Computed values

Compound & Case & Functional & Remark & Ionisation energy at the polarisation's negative face [eV] & E$_{vac}$ − E$_{CBM}$ at the negative polar face [eV] \\
\hline
unsupported 8-cation-layer (011) slab cleaved from ferroelectric o-Hf$_{0.5}$Zr$_{0.5}$O$_{2}$ (Pca21) & polar axis along [001], Hf and Zr ordered in alternate layers, 1×2 supercell, OH⁻ and H⁺ adsorbed on the positive and negative faces respectively, 1 of each per 75 Å² & r2SCAN+rVV10 & not checked against measurements; sensitive to the arrangement of H; the k-mesh can miss a band edge & 5.87 & 2.54 \\